{"compound": "methylated a-SiO2 representing SiOCH, with surface densities of 2.8 nm⁻² for Si-CH3 and 1.4 nm⁻² for OH", "system": "reaction C-H* + RuO4 → C-(RuO4·H)* at a full inhibitor layer of bis(dimethylamino)dimethylsilane (bound by SiMe2(NMe2)2 + H* → SiC4H12N* + C2H7N; 0.7 per nm²), 1.45 nm² slab cell, gas phase at 10 Pa", "method": "transition-state theory on r²SCAN+rVV10", "remark": "not checked against measurements; one patch of a glass that a learned potential made; the slab may have a lower form; with estimated vibrations", "log10 of the net turnover frequency in s⁻¹ at 150 °C, neglecting competing reactions": -9.6, "log10 of the net turnover frequency in s⁻¹ at 250 °C, neglecting competing reactions": -7.8, "log10 of the net turnover frequency in s⁻¹ at 350 °C, neglecting competing reactions": -6.9}
{"compound": "amorphous Al2O3 with 7.2 OH per nm²", "system": "reaction O-H* + AlMe2(OiPr) → O-AlMe(OiPr)* + CH4 (AlMe2(OiPr) = isopropoxodimethylaluminium) at a full inhibitor layer of acetylacetone (enol) (bound by Hacac + OH* → C5H7O2* + H2O; 3.6 per nm²), 1.11 nm² cell, gas at 10 Pa", "method": "transition-state theory on r²SCAN+rVV10", "remark": "not checked against measurements; one patch of a glass that a learned potential made; the slab has a lower form; with estimated vibrations", "log10 of the net turnover frequency in s⁻¹ at 150 °C, neglecting competing reactions": -6.7, "log10 of the net turnover frequency in s⁻¹ at 250 °C, neglecting competing reactions": -4.9, "log10 of the net turnover frequency in s⁻¹ at 350 °C, neglecting competing reactions": -4.8}
{"compound": "amorphous HfO2 with 6.7 OH/nm²", "system": "reaction O-H* + HfCp2Me2 → O-Hf(C5H5)Me2* + CpH (HfCp2Me2 = bis(cyclopentadienyl)dimethylhafnium), 1.19 nm² slab cell, gas phase at 10 Pa", "method": "transition-state theory on optB88-vdW//r²SCAN+rVV10", "remark": "r2SCAN+rVV10 missed its lab check on sticking probabilities; one patch of a glass that a learned potential made; with estimated vibrations", "log10 of the net turnover frequency in s⁻¹ at 150 °C, neglecting competing reactions": -3.4, "log10 of the net turnover frequency in s⁻¹ at 250 °C, neglecting competing reactions": -2.5, "log10 of the net turnover frequency in s⁻¹ at 350 °C, neglecting competing reactions": -2.5, "log10 of the net turnover frequency in s⁻¹ at 450 °C, neglecting competing reactions": -2.5}
{"compound": "NH2/NH-terminated amorphous Si3N4 (4.3 NH2/nm², 4.3 NH/nm²)", "system": "reaction Mo(CO)6 → MoC6O6(NH2)* (in which the surface's Si-N bond parts, with what it took from the surface in brackets) at a full inhibitor layer of acetylacetone (enol) (bound by Hacac + NH2* → C5H7O2* + NH3; 3.4 per nm²), 1.16 nm² slab cell, gas phase at 10 Pa", "method": "transition-state theory on r²SCAN+rVV10", "remark": "not checked against measurements; from a constrained structure, not a true saddle; its edge-sharing tetrahedra may be unusually reactive; one patch of a glass that a learned potential made; the final products' energy is unknown; the slab has a lower form; with estimated vibrations", "log10 of the net turnover frequency in s⁻¹ at 150 °C, neglecting competing reactions": -47.3, "log10 of the net turnover frequency in s⁻¹ at 250 °C, neglecting competing reactions": -38.3, "log10 of the net turnover frequency in s⁻¹ at 350 °C, neglecting competing reactions": -32.2}
{"compound": "clean (110) facet of W", "system": "reaction [C2H3O2]* + MoF6 → F* + [C2H3O2]MoF5* at a full inhibitor layer of acetic acid (bound by AcOH → C2H3O2* + ½ H2; 7.4 per nm²), less one molecule per cell,, 1.48 nm² slab cell, gas phase at 10 Pa", "method": "transition-state theory on optB88-vdW//r²SCAN+rVV10", "remark": "not checked against measurements; each molecule is taken to wait as the bound ion; from a constrained structure, not a true saddle; its electronic state is in doubt; the adsorbed precursor is ionized, so this holds only at about one per cell; the final products' energy is unknown; with estimated vibrations", "log10 of the net turnover frequency in s⁻¹ at 250 °C, neglecting competing reactions": -17.8, "log10 of the net turnover frequency in s⁻¹ at 400 °C, neglecting competing reactions": -11.2, "log10 of the net turnover frequency in s⁻¹ at 550 °C, neglecting competing reactions": -8.0}
{"compound": "clean (110) facet of Mo", "system": "reaction Ru(tmm)(CO)3 → C7H5O3Ru* + H* (by C-H scission; Ru(tmm)(CO)3 = tricarbonyl(trimethylenemethane)ruthenium) at a full inhibitor layer of butanethiol (bound by BuSH → C4H9S* + ½ H2; 5.9 per nm²), less one molecule per cell,, 1.54 nm² slab cell, gas phase at 10 Pa", "method": "transition-state theory on rev-vdW-DF2//r²SCAN+rVV10", "remark": "not checked against measurements; an unconfirmed saddle; assumes that the H is carried off; with estimated vibrations", "log10 of the net turnover frequency in s⁻¹ at 150 °C, neglecting competing reactions": -9.0, "log10 of the net turnover frequency in s⁻¹ at 250 °C, neglecting competing reactions": -7.9, "log10 of the net turnover frequency in s⁻¹ at 350 °C, neglecting competing reactions": -7.1}
{"compound": "TiN(100) (clean surface)", "system": "reaction Mo(NtBu)2(NMe2)2 → Mo(NtBu)2(NMe2)* + NMe2* (Mo(NtBu)2(NMe2)2 = bis(tert-butylimido)bis(dimethylamido)molybdenum) at a full inhibitor layer of butanal (bound by butanal → C4H7O* + ½ H2; 5.6 per nm²), 1.78 nm² slab cell, gas phase at 10 Pa", "method": "transition-state theory on rev-vdW-DF2//r²SCAN+rVV10", "remark": "not checked against measurements; from a constrained structure, not a true saddle; its electronic state is in doubt; the final products' energy is unknown; the inhibitors move aside, over an unknown barrier; with estimated vibrations", "log10 of the net turnover frequency in s⁻¹ at 150 °C, neglecting competing reactions": -58.6, "log10 of the net turnover frequency in s⁻¹ at 250 °C, neglecting competing reactions": -48.8, "log10 of the net turnover frequency in s⁻¹ at 350 °C, neglecting competing reactions": -42.1}
{"compound": "clean (0001) facet of Ru", "system": "reaction Hf(NMe2)4 → Hf(NMe2)3* + NMe2* (Hf(NMe2)4 = tetrakis(dimethylamido)hafnium) at a full inhibitor layer of hexanethiol (bound by HexSH → C6H13S* + ½ H2; 5.7 per nm²), less one molecule per cell,, 1.57 nm² slab cell, gas phase at 10 Pa", "method": "transition-state theory on optB88-vdW//r²SCAN+rVV10", "remark": "not checked against measurements; a structure isn't fully relaxed; from a constrained structure, not a true saddle; the final products' energy is unknown; with estimated vibrations", "log10 of the net turnover frequency in s⁻¹ at 150 °C, neglecting competing reactions": -73.3, "log10 of the net turnover frequency in s⁻¹ at 250 °C, neglecting competing reactions": -60.5, "log10 of the net turnover frequency in s⁻¹ at 350 °C, neglecting competing reactions": -51.9}